crystal & system & functional & remark & result \\
\hline
clean Si(001)-2×1, with its top layer of P & neutral In atom on Si's site, 2.36 nm² cell & r2SCAN+rVV10 & includes a rearrangement of the surface; its k-points omit Γ, so the gap may be too wide & highest occupied level of the slab (with In in the third atomic layer (under a dimer row), relative to vacuum) -5.66 eV; lowest unoccupied level of the slab (with In in the third atomic layer (under a dimer row), relative to vacuum) -5.34 eV \\
Si0.5Ge0.5(100)-(2×1), with one H on each dimer atom & etch step (*Ge)(*Si)(*SiH)GeF + HF(g) + H2O(g) → (*Si)(*SiH)GeF2 + *GeH + H2O(g) (HF breaking the Ge-Ge back bond, with H2O as the proton's relay), at the Ge that starts bonded to F at 1.77, Si at 2.40, Si at 2.47 and Ge at 2.44 Å, whose 2.44 Å bond breaks, 1.22 nm² cell & r2SCAN+rVV10 & its k-points omit Γ, so the gap may be too wide; one random arrangement of the alloy & highest occupied level of the slab relative to the vacuum level before reaction -5.37 eV; vacuum-aligned LUMO level of the starting slab -3.73 eV; vacuum-aligned highest occupied level of the product slab, free of gaseous products -5.63 eV; lowest unoccupied orbital energy ε_LUMO of the slab relative to E_vac (post-step, any volatile product removed) -3.87 eV \\